{"compound": "HoS₂", "space_group": "P1̄", "method": "HSE06", "remark": "4f levels left out", "computed band gap [eV]": 3.04}
{"compound": "Na₂CoF₄", "space_group": "Pbam", "method": "HSE06", "computed band gap [eV]": 5.06}